First-principles data

Task: estimate the r²SCAN result for CoNiGa2 (P4/mmm).
Answer: real part of the dielectric constant at a wavelength of 633 nm 0.84 and Im(ε) at 633 nm 14

Q: What does r2SCAN+U+rVV10 give for CsRbCo2Br8 (P-1)?
A: The net magnetic moment μ is 0.00 Bohr magnetons per atom.

Task: estimate the r²SCAN result for La2MgPt3Sn4 (P-4m2).
Answer: DOS(EF) 0.36 per eV per atom

Q: What does r2SCAN+U shifted to the HSE06 gap give for W2O2(PO4)(P2O7) (P2_1/c)?
A: The refractive index extrapolated to infinite wavelength is 1.78, the ion-clamped dielectric constant is 3.18, the n(589 nm) is 1.83, the optical birefringence (λ → ∞) is 0.100, the optical anisotropy Δn (589 nm) is 0.085 and the absorption threshold for vertical transitions at α = 1 μm⁻¹ is 1.18 eV.

Task: estimate the r2SCAN+U result for CoMnAlO4 (P4122).
Answer: mean net atomic charge of Co from Bader analysis 1.50 e, mean net atomic charge of Mn from Bader analysis 1.51 e, mean net atomic charge of Al from Bader analysis 2.58 e and mean net atomic charge of O from Bader analysis -1.40 e

Q: What does r²SCAN give for Sr2YSbO6 (Fm-3m)?
A: The slope of Eg versus pressure is 66.8 meV/GPa, the calculated V(dE_g/dV) is -9.88 eV, the calculated hydrostatic deformation potential of the lowest direct gap (dE/d ln V) is -9.88 eV and the K is 148 GPa.

Q: What does r²SCAN give for C14 ZrFe2 (P6_3/mmc)?
A: The DOS(EF) is 0.57 per eV per atom.

Task: estimate the r²SCAN result for Hf2NbCu (P4/mmm).
Answer: unscreened Drude plasma energy 5.40 eV, smallest principal Drude plasma energy ħω_p 4.35 eV, energy of the lowest-lying plasmon 18.77 eV, −ε′/ε″ (633 nm) 0.21, solar absorptance of an opaque sample 37 % and fraction of daylight transmitted by a 10-nm-thick film 28 %

Task: estimate the r²SCAN result for HfZr2NbN4 (P2/m).
Answer: interband contribution to ε2 at 3 eV 2.0 and interband contribution to ε2 at 5 eV 3.5

Q: What does r²SCAN give for Ca5LaPd6 (Cmmm)?
A: The resistivity × MFP, worst axis is 27.6 ×10⁻¹⁶ Ω m².

As measured, BaS (Fm-3m) has a band gap of 3.8 eV (rock salt, indirect).
Task: estimate the HSE result for rock-salt BaS (Fm-3m).
Answer: calculated bandgap 3.12 eV

Task: estimate the r²SCAN result for CsIF6 (R-3).
Answer: volume 18.9 Å³/atom

Q: What does r²SCAN give for BiCuS2 (Pm)?
A: The slope of Eg versus pressure is -28.3 meV/GPa, the calculated V(dE_g/dV) is 1.19 eV, the calculated hydrostatic deformation potential of the lowest direct gap (dE/d ln V) is -5.54 eV and the K is 42.0 GPa.

Q: What does r²SCAN give for ScCrRh4Ga2 (P4/mmm)?
A: The volume is 14.2 Å³/atom.

Task: estimate the r²SCAN result for BaYPt10 (Pmmm).
Answer: density of states at the Fermi level with spin-orbit coupling 0.65 per eV per atom

Task: estimate the r²SCAN result for Y5In2O (Pnma).
Answer: net magnetic moment μ 0.13 Bohr magnetons per atom

Q: What does r²SCAN give for BaCa2Zn2 (P21/m)?
A: The 5p-projected electron count per Ba site in the occupied bands is 6.0, the band center ε_5p − EF of occupied Ba states is -14.27 eV, the 3d-projected electron count per Zn site in the occupied bands is 10 and the band center ε_3d − EF of occupied Zn states is -7.16 eV.

Q: What does HSE give for Sc2HCl3 (C2/m)?
A: The magnitude of the largest Sc magnetic moment within atomic spheres is 0.25 μB.

Task: estimate the r²SCAN result for Ca3Y2Mg4 (P-3m1) (remark: metallic, and in good metals electrons carry most of the heat).
Answer: Pugh's ratio B/G 1.75, longitudinal sound velocity 4.84 km/s, shear sound velocity 2.76 km/s, average sound speed v_avg 3.07 km/s, Debye characteristic temperature 292 K and κ_min 0.59 W/mK

Q: What does r²SCAN give for Ni2PdSb (Pmmn)?
A: The real part of the dielectric constant at a wavelength of 633 nm is -1.4 and the Im(ε) at 633 nm is 15.

Q: What does r2SCAN+U give for CaMnAmTiO6 (Pc)?
A: The shortest Mn–O distance is 1.89 Å, the shortest Ti–O distance is 1.92 Å, the shortest Am–O distance is 2.31 Å and the shortest Ca–O distance is 2.34 Å.

Task: estimate the r²SCAN result for Ta2Nb5Al (I4/mmm).
Answer: interband contribution to ε2 at 3 eV 15 and interband contribution to ε2 at 5 eV 16

Task: estimate the r²SCAN result for Y2Pt4AgAl3 (P-4m2).
Answer: 4d-projected electron count per Y site in the occupied bands 1.9, band center ε_4d − EF of occupied Y states -2.89 eV, 5d-projected electron count per Pt site in the occupied bands 9.0, band center ε_5d − EF of occupied Pt states -3.86 eV, 4d-projected electron count per Ag site in the occupied bands 9.7 and band center ε_4d − EF of occupied Ag states -5.26 eV

Q: What does r²SCAN give for V2CoPt2 (C2/m)?
A: The mean V Bader volume is 9.7 Å^3, the mean Co Bader volume is 11.9 Å^3 and the mean Pt Bader volume is 18.7 Å^3.